First-principles data

H* on Rh(111) with 7.9 pre-adsorbed CO* per nm², 1.01 nm² of surface per periodic cell by rev-vdW-DF2 (remark: this method missed its lab check on clean surfaces) → formation energy E_f with respect to gaseous H2 -0.33 eV, adsorption energy penalty vs. the clean surface (positive = weaker binding) 0.19 eV
an interstitial N2 molecule in amorphous InGaZnO4 (cooled at 270 K/ps), at a site beside a void where it rests at charge 0 as an N2 molecule, with N bonded to In at 2.53 Å, and N bonded to no metal, Fermi level at the conduction band minimum, against N2 gas by HSE06 (relaxed in HSE06) (remark: a learned potential made the glass; not checked against measurements; without dispersion; one site in one model) → E^f (q = 0) 0.60 eV
SiH2F* on Mo(111) by rev-vdW-DF2 (remark: this method missed its lab check) → reaction energy to form it from the gases HF, SiH4 and H2 -3.58 eV
Al(N(CH3)3) adsorbed on W(110) by optB88-vdW//rev-vdW-DF2 (remark: the same calculation in rev-vdW-DF2 missed its lab check) → formation energy (reference phases: Al(s), CH4(g), NH3(g), H2(g)) 0.38 eV
Si monovacancy near the interface between Si4O5N2 and Si(001), Si side of interface 2, depth 1.8 Å, site with 4 Si neighbors, EF = E_VBM of Si, Si reference by HISS (remark: one site in one model; includes a wider rearrangement of the stack; not checked against measurements) → defect formation energy E_f for q = 0 3.68 eV
NH* on Ru(10-11) by RPBE//rev-vdW-DF2 (remark: the same calculation in rev-vdW-DF2 missed its lab check) → energy of formation from NH3(g) and H2(g) -0.41 eV
CH2OH adsorbed on Si-terminated tetragonal MoSi2(112) by optB88-vdW//rev-vdW-DF2 (remark: the same calculation in rev-vdW-DF2 missed its lab check) → reaction energy to form it from the gases CH4, H2O and H2 0.59 eV
TiH(CH3)Cl2 on the Al-terminated (110) surface of Al3Ti by optB88-vdW//rev-vdW-DF2 (remark: the same calculation in rev-vdW-DF2 missed its lab check) → formation energy (reference phases: Ti(s), CH4(g), HCl(g), H2(g)) -4.11 eV
SiCl on the Si-terminated (111) surface of NiSi2 by RPBE//rev-vdW-DF2 (remark: the same calculation in rev-vdW-DF2 missed its lab check) → reaction energy to form it from the gases SiH4, HCl and H2 -0.44 eV
SiH2SiH2 adsorbed at the (011) face of PtSi with Si termination (axis convention b < a < c) by rev-vdW-DF2 (remark: this method missed its lab check) → energy of formation from SiH4(g) and H2(g) -1.51 eV
O_i in a-In-Ga-Zn-O (In:Ga:Zn = 1:1:4), at a site where it rests at charge 0 as a peroxide ion, with O bonded to Zn at 2.02 Å, Zn at 2.06 Å, In at 2.62 Å, and O bonded to Zn at 2.03 Å, Zn at 2.05 Å, Zn at 2.10 Å, Fermi level at the conduction band minimum, against ½O2 by r2SCAN (remark: a learned potential made the glass; not checked against measurements, and a related check on crystals missed; a single hole may be bound too weakly; one site in one model) → E^f (q = -1) -0.04 eV
CH2C adsorbed on Co/Si-terminated CoSi2(110) by rev-vdW-DF2 (remark: this method missed its lab check) → energy of formation from CH4(g) and H2(g) 2.45 eV
CHCHCH on Si-terminated C54-TiSi2(111) by rev-vdW-DF2 (remark: this method missed its lab check) → energy of formation from CH4(g) and H2(g) 2.94 eV
N occupying the oxygen site in amorphous 4:1:1 In-Ga-Zn oxide, O site with O–In bonds of 2.04, 2.09 and 2.12 Å before defect formation, εF at the CBM, μ = ½E(N2) and ½E(O2) by HSE06 (remark: a learned potential made the glass; not checked against measurements, and a related check on crystals missed; a single hole may be bound too weakly; one site in one model) → E^f (q = 0) 4.60 eV
Cl on O's site in amorphous In-Ga-Zn oxide (In:Ga:Zn = 1:3:6), at an O site originally bonded to Ga at 1.84 Å, Zn at 1.99 Å, Zn at 2.01 Å, Zn at 2.07 Å, Fermi level at the conduction band minimum, against ½Cl2 and ½O2 by r2SCAN (remark: a learned potential made the glass; not checked against measurements; one site in one model) → E^f (q = +1) 1.50 eV
CHOH adsorbed on Si-terminated MnP-type RhSi(011) (axes b < a < c) by r2SCAN+rVV10//rev-vdW-DF2 (remark: the same calculation in rev-vdW-DF2 missed its lab check) → reaction energy to form it from the gases CH4, H2O and H2 1.65 eV